Simulation summary

crystal & system & theory & remark & net Ru growth per cycle (200 °C) [atoms/nm²] \\
\hline
thermal ALD of Ru on Ru(0001) from Ru(EtCp)(dmpd), then O3, then H2 & doses: 10 Pa for 2 s then 100 Pa for 10 s then 100 Pa for 10 s, with 5 s purges, dmpd: 2,4-dimethylpentadienyl & a mean-field microkinetic model on optB88-vdW//rev-vdW-DF2 (worse than guessing on published processes) & this model missed its lab check; the model has no sink for the precursor's carbon, so any that stays limits growth; no growth of Ru; that may be false, as this functional puts deposition too far uphill & 0.046 \\